{"compound": "wurtzite-derived BeSiN2", "system": "gold on the beryllium site, substitution level 1/8", "method": "MVS", "calculated largest gap near E_F [eV]": 3.980, "calculated E_gap (HOMO-LUMO) [eV]": 0.737}
{"compound": "ScRhAu2", "space_group": "I-4m2", "system": "palladium on the gold site (site 2 of 2), substitution level 1/16", "method": "rev-vdW-DF2", "remark": "doubtful: it includes the strain energy of another functional's geometry", "substitution energy [eV]": 0.0}
{"compound": "AgAl6", "space_group": "I4/mmm", "system": "(101) surface, 8.6 Å film", "method": "GGA-PBEsol", "WF [eV]": 4.0}
{"compound": "Mn5Co", "space_group": "P-62m", "method": "GGA-PBEsol", "volume per atom [Å³ per atom]": 10}
{"compound": "Pd(311) surface", "system": "d_slab = 5.8 Å", "method": "HSE", "near-Fermi-level density of states (DOS, window half-width ≈ 0.2 eV) [states/eV per atom]": 1.035}
{"compound": "La2Sc2Bi2P(100) surface", "space_group": "I4/mmm", "system": "d_slab = 4.8 Å", "method": "GGA-PBEsol", "WF [eV]": 3.1}
{"compound": "Sc3Hf5N8", "space_group": "R-3m", "system": "neutral vacancy on the hafnium sublattice (site 2 of 3), 32-atom supercell, referenced to the pure elements", "method": "HSE", "remark": "doubtful: it includes the strain energy of another functional's geometry", "formation energy E_f [eV]": 2.8}
{"compound": "BiAsSe3", "system": "two-dimensional crystal", "method": "HISS+SOC", "calculated largest gap near E_F [eV]": 1.039, "calculated E_gap (HOMO-LUMO) [eV]": 1.039}
{"compound": "AlP3", "system": "(10-11) slab, ~10 Å thick", "method": "DFT-LDA", "valence band maximum below the vacuum level [eV]": 4.8}
{"compound": "YSc4AlN6", "space_group": "Pmmm", "system": "indium on the scandium site (site 1 of 2), substitution level 1/8", "method": "HSE", "remark": "doubtful: it includes the strain energy of another functional's geometry", "substitution energy [eV]": 4.7}
{"compound": "Ti3InN", "space_group": "C2/m", "method": "SCAN+rVV10", "remark": "doubtful: it includes the strain energy of another functional's geometry", "formation energy [eV/atom]": -1.0}
{"compound": "Rb3KNa2Li2Te4", "space_group": "Fmm2", "method": "TASK", "calculated band-gap energy [eV]": 4.7}
{"compound": "Pd2SeS", "space_group": "P42", "method": "r²SCAN", "formation energy [eV/atom]": -0.4}
{"compound": "Hf2PdCu(110) surface", "space_group": "P4/mmm", "system": "d_slab = 9.2 Å", "method": "r²SCAN", "near-Fermi-level density of states (DOS, window half-width ≈ 0.2 eV) [states/eV per atom]": 1.044}
{"compound": "CsVI3", "space_group": "P63/mmc", "system": "(10-10) surface, 6.9 Å film", "method": "SevenNet-0+D3(BJ) (machine-learned potential)", "remark": "not the ground state", "surface energy γ [J/m²]": 0.1}
{"compound": "GaAlBi2(110) surface", "space_group": "I-42d", "system": "d_slab = 6.7 Å", "method": "HSE12", "E_vac − E_CBM [eV]": 4.2}
{"compound": "YZnGa3", "space_group": "I4mm", "method": "HSE", "near-Fermi-level density of states (DOS, window half-width ≈ 0.2 eV) [states/eV per atom]": 0.178}
{"compound": "Sc2Sb2Se3S3", "space_group": "Pm", "method": "BEEF-vdW", "formation energy [eV/atom]": -1.0}
{"compound": "θ-MnN", "system": "zinc on the manganese site, substitution level 1/16", "method": "PBEsol+DMFT", "max. long-lived d moment (PM state) [Bohr magnetons]": 3.746, "maximum instantaneous local moment of a d shell [Bohr magnetons]": 3.918}
{"compound": "CrMn2Al", "space_group": "P4/mmm", "system": "gallium on the aluminum site, x_Ga = 25%", "method": "PBEsol+DMFT", "max. long-lived d moment (PM state) [Bohr magnetons]": 3.004, "maximum instantaneous local moment of a d shell [Bohr magnetons]": 3.376}
{"compound": "K3ScH5F", "space_group": "P1", "method": "HSE", "formation energy [eV/atom]": -0.9}
{"compound": "BaAuAl2Ge", "space_group": "I4mm", "system": "silicon on the germanium site, substitution level 1/5", "method": "r²SCAN", "substitution energy [eV]": 0.3}
{"compound": "Fe2CoAl4", "space_group": "I4/mmm", "method": "HISS", "remark": "doubtful: the average over energy may be far from the value at the Fermi level itself, and can even change the other way", "near-Fermi-level density of states (DOS, window half-width ≈ 0.4 eV) [states/eV per atom]": 0.271}
{"compound": "Sn2AsTe", "space_group": "P-3m1", "method": "BEEF-vdW", "near-Fermi-level density of states (DOS, window half-width ≈ 0.4 eV) [states/eV per atom]": 0.468}
{"compound": "TaNiSi(10-10) surface", "space_group": "P-62m", "system": "d_slab = 15.9 Å", "method": "HISS", "WF [eV]": 3.7}
{"compound": "NiSnSb(100) surface", "space_group": "Pmn21", "system": "d_slab = 10.3 Å", "method": "r²SCAN+rVV10", "surface energy γ [J/m²]": 1.2}
{"compound": "AgSnInSe3", "space_group": "Cmcm", "system": "(110) surface, 11.3 Å film", "method": "PET-MAD-S 1.6+D3(BJ) (machine-learned potential)", "surface energy γ [J/m²]": 0.5}
{"compound": "PtCu6", "space_group": "I4/mmm", "system": "neutral Pt vacancy, 35-atom cell, Pt-rich", "method": "HSE", "remark": "doubtful: it includes the strain energy of another functional's geometry", "formation energy E_f [eV]": 1.5}
{"compound": "Bi3InTe6(010) surface", "space_group": "Cmc21", "system": "d_slab = 7.6 Å", "method": "PBEsol+D3(BJ)", "remark": "doubtful: it includes the strain energy of another functional's geometry", "surface energy γ [J/m²]": 0.5}
{"compound": "RbK3C4O4", "space_group": "Amm2", "method": "WC", "calculated band-gap energy [eV]": 2.2}
{"compound": "LaAuZn2(001) surface", "space_group": "Cmcm", "system": "d_slab = 10.1 Å", "method": "r²SCAN", "surface energy γ [J/m²]": 1.1}
{"compound": "TiSiO4", "space_group": "F-43m", "system": "aluminum on the silicon site, substitution level 1/4", "method": "r²SCAN", "substitution energy [eV]": 2.6}